Simulation summary

LuPt2Sc (space group Cmcm, No. 63)
functional: PBE
density: 13.21 g/cm³
energy above competing phases: 30 meV/atom
cohesive energy: 6.05 eV/atom
states at Fermi level: 0.59 per eV per atom

c-boron nitride
functional: TASK
calculated excess of the least direct gap over the band gap in TASK: 4.91 eV

Li7Fe2O2Cl9 (space group Immm)
functional: r2SCAN+U+rVV10
calculated least direct gap: 1.41 eV

Co5Na4O9 (space group C2/m, No. 12)
functional: r2SCAN+U
largest atomic moment: 2.30 μB
size of the spin polarisation at Fermi level: 100 %

TiAuGa (space group F-43m)
functional: r2SCAN
formation energy: -0.5 eV per atom

F6FeMg (space group Cmmm, No. 65)
functional: r2SCAN+U
largest atomic moment: 3.28 μB
magnetisation: 0.00 T
lead of parallel spins over the best other order: -12.5 meV per magnetic atom

B4CeRh4 (space group P42/nmc, No. 137)
functional: r2SCAN
formation energy: -0.6 eV per atom

Hg9Te5 (space group P3m1, No. 156)
functional: r2SCAN
magnetic moment: 0.0 μB per atom

NiPtF6 (space group R-3)
functional: r2SCAN
magnetic moment: 0.2 μB per atom
measured: saturation moment per atom 0.136 μB (LiSbF6 type, 4.2 K, magnetization vs 1/H)

BBa2H3N2 (space group Cm, No. 8)
functional: r2SCAN
magnetic moment: 0.0 μB per atom

Mg11Bi8 (space group P-3m1)
functional: PBE
formation energy: -0.2 eV per atom

Lu4O4SeS (space group P2/m)
functional: PBE
density: 9.01 g/cm³
energy above competing phases: 5 meV/atom
cohesive energy: 6.54 eV/atom